Simulation summary

AlH3(NEtMe2) adsorbed on α-cristobalite SiO2(101) with 4.9 single silanols per nm², undissociated, 0.61 molecules/nm² / r2SCAN+rVV10 / shortest interfacial Al-O bond, adsorbate Al to substrate O 2.25 angstrom / largest Al-N bond length change upon adsorption 0.071 angstrom / largest Al-H bond length change upon adsorption 0.044 angstrom